At the r²SCAN+rVV10 level, amorphous Al82La18 oxide (remark: a learned potential made the glass) shows a mean Born effective charge of aluminum of 2.74 e, a mean Born effective charge of lanthanum of 3.95 e and a mean Born effective charge of oxygen of -1.98 e.
At the r²SCAN+rVV10 level, Al0.85Sc0.15O0.6N0.6 glass (remark: a learned potential made the glass) shows a mean Born effective charge of aluminum of 2.63 e, a mean Born effective charge of nitrogen of -2.44 e, a mean Born effective charge of oxygen of -2.13 e and a mean Born effective charge of scandium of 3.36 e.
At the r²SCAN+rVV10 level, (Ta2O5)0.381(HfO2)0.413(La2O3)0.119(Nb2O5)0.087 glass (remark: a learned potential made the glass) shows a mean Born effective charge of hafnium of 5.17 e, a mean Born effective charge of lanthanum of 4.51 e, a mean Born effective charge of niobium of 5.70 e, a mean Born effective charge of oxygen of -2.46 e and a mean Born effective charge of tantalum of 5.88 e.
According to r²SCAN+rVV10, Ge17S83 glass (at.%) (remark: a learned potential made the glass) has a mean Born effective charge of germanium of 2.37 e and a mean Born effective charge of sulfur of -0.49 e.
According to r²SCAN+rVV10, (Ga2O3)0.46(ZnO)0.467(MgO)0.073 glass (remark: a learned potential made the glass) has a mean Born effective charge of gallium of 2.86 e, a mean Born effective charge of magnesium of 2.13 e, a mean Born effective charge of oxygen of -1.96 e and a mean Born effective charge of zinc of 2.10 e.
At the r²SCAN+rVV10 level, amorphous Si50La31Zr19 oxynitride with 39% N (remark: a learned potential made the glass) shows a mean Born effective charge of lanthanum of 4.14 e, a mean Born effective charge of nitrogen of -2.67 e, a mean Born effective charge of oxygen of -2.28 e, a mean Born effective charge of silicon of 3.23 e and a mean Born effective charge of zirconium of 4.52 e.
At the r²SCAN+rVV10 level, (SiO2)0.515(Y2O3)0.156(ZrO2)0.287(B2O3)0.042 glass (remark: a learned potential made the glass) shows a mean Born effective charge of boron of 2.34 e, a mean Born effective charge of oxygen of -2.03 e, a mean Born effective charge of silicon of 3.38 e, a mean Born effective charge of yttrium of 3.77 e and a mean Born effective charge of zirconium of 4.73 e.
According to r²SCAN+rVV10, (SiO2)0.836(Al2O3)0.058(ZnO)0.106 glass (remark: a learned potential made the glass; the cells have voids) has a mean Born effective charge of aluminum of 2.61 e, a mean Born effective charge of oxygen of -1.62 e, a mean Born effective charge of silicon of 3.17 e and a mean Born effective charge of zinc of 1.95 e.